Simulation summary

Au₅Ca (No. 216), at the r2SCAN equilibrium geometry by DFT (r2SCAN) -> Fermi velocity averaged over the Fermi surface 8.29 ×10⁵ m/s
AuScSi (No. 187), at the r2SCAN equilibrium geometry by r²SCAN + SOC -> Fermi velocity averaged over the Fermi surface 4.66 ×10⁵ m/s